DFT results

Crystal; Space group; Theory; Net moment [μB per atom]
Cs3FeI3Br2F; Pc, No. 7; r2SCAN+U; 0.0
cubic Laves phase LaAl2; -; r2SCAN meta-GGA; 0.0